Calculated properties

| Formula | Space group | Case | Theory | Remark | Result |
|---|---|---|---|---|---|
| BaCaGe4O10 | P1 | - | GGA-PBEsol | - | CBM effective mass 0.33 m₀ |
| Nb2Mo2CN3 | P2/m | - | GGA-PBEsol | - | calculated bandgap 0.0 eV |
| Ni-Cu-Zn-Al compound NiCuZnAl | F-43m | - | HSE06 hybrid DFT | without LO-TO splitting | highest-frequency Γ mode without LO–TO splitting 286 cm⁻¹ |
| δ′-NbN | P63/mmc | -1.5% uniaxial strain along [1-100] | HISS | without LO-TO splitting | highest-frequency Γ mode without LO–TO splitting 730 cm⁻¹ |